Calculated properties

PdNiCu3 (C2/c)
functional: r2SCAN+rVV10
density of states N(E) averaged over approximately EF ± 0.2 eV: 0.551 states/eV per atom

infinite-layer LaNiO2, +1.6% uniaxial strain parallel to [001]
functional: optPBE-vdW
density of states N(E) averaged over approximately EF ± 0.2 eV: 0.321 states/eV per atom
average electron speed at the Fermi level: 4.653 10⁵ m/s
degree of spin polarisation around EF: -13.81 %
largest on-site spin moment: 0.151 Bohr magnetons

MnPtSi2 (P21), ISPIN = 1
functional: BEEF-vdW
density of states N(E) averaged over approximately EF ± 0.2 eV: 0.855 states/eV per atom

V5MnOs4 (P4/mmm)
functional: DFT-PBEsol
density of states N(E) averaged over approximately EF ± 0.2 eV: 1.140 states/eV per atom
Hill-averaged shear modulus GH: 124.3 GPa
Hill-averaged Young's modulus: 328.4 GPa
C11: 460.1 GPa
C12: 216.3 GPa
C13: 238.3 GPa

AuAsSe (P21/m), pressurized to 4.5 GPa
functional: hybrid DFT (HSE06)
remark: doubtful
density of states N(E) averaged over approximately EF ± 0.2 eV: 0.287 states/eV per atom

W4IrPt3 (Fmm2)
functional: SCAN
density of states N(E) averaged over approximately EF ± 0.2 eV: 0.461 states/eV per atom

Au2Ge (Fm-3m), keeping the Au2Si lattice
functional: SCAN
density of states N(E) averaged over approximately EF ± 0.2 eV: 0.338 states/eV per atom
average electron speed at the Fermi level: 12.21 10⁵ m/s

BaAuSn3 (I4mm), -3% (001) biaxial strain
functional: DFT-PBEsol
density of states N(E) averaged over approximately EF ± 0.2 eV: 0.234 states/eV per atom
strain energy Es: 13.44 meV/atom
average in-plane stress (σxx + σyy)/2 (tensile > 0): -2.779 GPa